| crystal | space group | method | remark | E_f [eV atom⁻¹] | observed |
|---|---|---|---|---|---|
| WMoO6 | P4mm | DFT (PBEsol) | - | -2.07 | - |
| KP2 | Fd-3m, cubic | DFT (PBE) | doubtful | 0.13 | - |
| α-Bi2O3 | P2_1/c, monoclinic | DFT (PBEsol) | - | -1.23 | formation enthalpy -574 kJ/mol, or -1.19 eV/atom (monoclinic, 298 K) |
| Hf2Mo2N3 | R3m | PET-OMat-S (machine-learned potential) | - | -0.61 | - |
| In2Ni3S2 shandite | - | DFT-LDA | - | -0.54 | - |
| SnHfO4 | I41md | r2SCAN meta-GGA | doubtful: it includes the strain energy of another functional's geometry | -2.86 | - |
| CaBa3N2O | P4/mmm, tetragonal | DFT (PBEsol) | - | -1.25 | - |
| CoZnF4 | Cmmm, orthorhombic | DFT (PBEsol) | - | -1.94 | - |
| Pb2Fe | P4_2/mnm, tetragonal | r2SCAN meta-GGA | doubtful: it includes the strain energy of another functional's geometry | 0.47 | - |
| FeNiB | Ima2 | DFT (PBEsol) | - | -0.30 | - |
| Sr2Rb5As3 | I4/mmm, tetragonal | DFT-LDA | doubtful: it includes the strain energy of another functional's geometry | -0.57 | - |
| Nb2S5 | I4/mmm, tetragonal | DFT (PBE) | doubtful: it includes the strain energy of another functional's geometry | -0.50 | - |